First-principles data

At the r²SCAN+rVV10 level, a surface Rh atom (bonded to 9 Rh, and to F of the adsorbate; level with the adsorbate-free surface's top heavy atom; one of 8 alike) beside reacted NF3 (split into N (on Rh) and 3 × F (on Rh)) on bare Rh(111) slab (1.01 nm⁻² coverage) (remark: other products may be lower) shows a Rh-Rh bond length (min) of 2.59 angstrom, a maximum Rh–Rh bond length of 2.74 angstrom and a surface–adsorbate Rh–F bond length of 2.23 angstrom.